SOGGA run on WSO2 (space group P4/mmm) (remark: doubtful: the cell and its end members may not have kept one structure) finished: energy of mixing from WO3 and WS3 in the Pm-3m structure = 18.64 meV/atom